crystal  system  theory  remark  result
Al(NMe2)3 adsorbed on bare α-Al2O3(0001)  0.73 intact molecules per nm²  r2SCAN+rVV10  partly dissociated, with a bond stretched by over 18%  total Bader charge summed over the adsorbate atoms, net of nuclear charge 0.06 e; adsorption-induced vacuum level shift -0.62 eV
α-PdCl2 (110)  reaction Pd* + 2 Cl* → Pd vacancy + PdCl2(g) at a top Pd atom (originally bonded to 4 Cl), 1.55 nm² slab cell  r2SCAN+rVV10  not checked against measurements; another spin state is close in energy  E_des of the etch product 5.25 eV
gas-phase reaction MoO2Br2 + cyclo[OSiH2OSiH2OSiH2OSiH2] → MoO2(OSiH2OSiH2OSiH2OSiH2Br)Br  second reactant: a molecular model of a siloxane ring of four Si; surface modeled: silica  transition-state theory with Eckart tunneling on r2SCAN-D4//ωB97X-D3(BJ)  not checked against measurements  decadic logarithm of the reaction rate constant in cm³ per molecule per second at 100 °C in the high-pressure limit -30.3; decadic logarithm of the reaction rate constant in cm³ per molecule per second at 200 °C in the high-pressure limit -27.4; decadic logarithm of the reaction rate constant in cm³ per molecule per second at 300 °C in the high-pressure limit -25.4; decadic logarithm of the reaction rate constant in cm³ per molecule per second at 400 °C in the high-pressure limit -24.0
near-interface Si_C defect in SiO2/4H-SiC(11-20)  on the 4H-SiC side, 3.7 Å from interface 2, site with 4 Si nearest neighbors  DFT (r2SCAN)  one site in one model; shallow levels aren't counted; includes a wider rearrangement of the stack; its depth differs with its charge  q(EF = E_VBM), 4H-SiC 4 e; q(EF = EC), 4H-SiC 0.00 e
zircon (ZrSiO4)  Cl_O defect  r2SCAN with HSE06 band edges  such peaks were too low in GaN; this method missed its lab check on levels  photoluminescence peak energy for radiative recombination of a valence-band hole with the defect in charge state -1 3.12 eV
Cu (111), bare  full inhibitor layer of trimethoxy(propyl)silane (bound by Si(nPr)(OMe)3 → SiC6H15O3* + ½ H2), 1.48 nm² slab cell, inhibitor loading 2.0 molecules/nm²  optB88-vdW//r2SCAN+rVV10  r2SCAN+rVV10 missed its lab check on layers' densities and losses; the full layer is bonded otherwise than a lone molecule; the full layer is unfavourable at 200 °C and 100 Pa; this layer may not form  mean reaction energy per molecule -0.12 eV; reaction energy of putting back the most weakly held molecule -0.15 eV
low-density amorphous InGaZnO4 (4.75 g/cm³)  O atom (bonded to 2 In and 1 Zn; 3.85 Å from the defect) at interstitial H (charge -1; as H on metal; nearest metals In at 1.8 Å, Ga at 2.7 Å, Zn at 2.8 Å, Ga at 3.1 Å and In at 3.3 Å)  DFT (r2SCAN)  such values missed their lab check; a learned potential made the glass; usually not the lowest form at this charge  C_Q (e²qQ/h) of ¹⁷O 5.36 MHz; EFG asymmetry parameter η 0.77
monoclinic HfO2(-111) hydroxylated to 2.3 bridged and 2.3 terminal OH groups/nm²  C atom (in C4H10Al; bonded to 2 H, C and Al; C-C 1.53 Å, C-Al 2.01 Å) of the adsorbed product of the step O-H* + AlEt3 → O-AlEt2* + C2H6, 0.76 nm⁻² coverage  r2SCAN+rVV10  the product may have lower forms  minimum bond distance r_min(C–H) 1.10 Å; longest C-H bond distance 1.11 Å; height along the surface normal, measured from the adsorbate-free slab's topmost heavy atom 1.3 Å